First-principles data

We ran PBEsol on a (11-20)-oriented rhombohedral Zn5S3Se2 surface in R3m (5.8 Å thick) and found that its conduction band minimum below the vacuum level is 3.6 eV.
When Bi substituting for Te in vacancy-ordered double perovskite Cs2TeCl6 in Fm-3m (1 in 4) is calculated with PBEsol, the substitution energy is -0.3 eV.
We ran AM05 on a (100)-oriented surface of tetragonal germanium arsenide (GeAs) in I4mm (13.1 Å thick) and found that its WF is 4.7 eV.
We ran PBE on a Ti-on-Mo substitution in tetragonal MoRu2Co in P4/mmm (25% Ti doping) and found that its a-axis length is 3.780 Å, its c is 3.742 Å, its average distance from the impurity site to the 12 nearest atoms is 2.677 Å and its relative change in volume per atom is -0.065 %.